* Sr2MgAu3Ge4 (space group P-4m2): r2SCAN interband imaginary permittivity ε″ at 3 eV 12, interband imaginary permittivity ε″ at 5 eV 6.7
* monoclinic Na2ZnSnO4 (space group P2/m): r²SCAN+SOC SOC-induced valence-band spin splitting 0.00 meV, valence-band spin-splitting coefficient α 0.00 eV Å, spin splitting Δ_CB 0.00 meV, conduction-band spin-splitting coefficient α 0.00 eV Å
* orthorhombic Ni3Pt2Cu3 (space group Pmmm): r2SCAN Ni 3d projected DOS at the Fermi level (states/eV per Ni atom) 1.10, Pt 5d projected DOS at the Fermi level (states/eV per Pt atom) 0.43, Cu 3d projected DOS at the Fermi level (states/eV per Cu atom) 0.22
* monoclinic TlGeVTe3 (space group P21/m): r²SCAN+rVV10 density of states at the Fermi level with spin-orbit coupling 0.16 per eV per atom
* triclinic KMnCl3·2H2O (space group P-1): r²SCAN+U effective DOS N_v (T = 300 K) 5.7e+20 per cm³, spacing between the uppermost valence band and the next one of like spin 0.09 eV, splitting between the highest spin-up and highest spin-down valence states 1.11 eV
* orthorhombic La4NiSn3 (space group Pmm2): r2SCAN density of states at the Fermi level with spin-orbit coupling 0.77 per eV per atom
* trigonal SrAu2Ga2Sn (space group P-3m1): r2SCAN mean atoms-in-molecules (AIM) basin volume for Sr 19.4 Å³, mean atoms-in-molecules (AIM) basin volume for Au 27.6 Å³, mean atoms-in-molecules (AIM) basin volume for Ga 19.4 Å³, mean atoms-in-molecules (AIM) basin volume for Sn 22.3 Å³
* CsMnO4 (space group Pnma): HSE06 calculated band gap 3.5 eV
* triclinic Hg3As2Br2 (space group P-1): r²SCAN+rVV10 shifted to the HSE06 gap calculated offset of the absorption onset above the band gap 0.44 eV, direct optical absorption onset E_onset at 10 μm⁻¹ 2.46 eV, direct optical absorption coefficient α at λ = 589 nm 3.6 per μm, limiting efficiency of a 0.5-micrometre-thick solar cell based on the direct absorption spectrum 17.6 %
* monoclinic Ti4Ta2Ge3C3 (space group C2/c): r2SCAN density of states at the Fermi level with spin-orbit coupling 0.39 per eV per atom
* Cu3Co3Se8 (space group R-3m): r2SCAN unscreened Drude plasma energy 2.75 eV, lowest bulk plasmon energy 4.49 eV, optical transparency window width ΔE above the plasmon 0.00 eV, total solar absorptance of an opaque surface 52 %, visible light transmittance of a 10 nm film 27 %, hyperbolic bandwidth 0.00 eV
* cubic GaTh4Se3 (space group Pm-3m): r²SCAN+rVV10 L* (CIELAB colour) 73, color coordinate a* 1, yellowness (b*) 6, chroma (C*_ab) 6